revPBE predicts that the (100) surface of MnP-type NiSi in Pnma (7.8 Å film) has a work function of 4.62 eV. In the lab, NiSi (Pnma) shows a work function of 4.82 eV.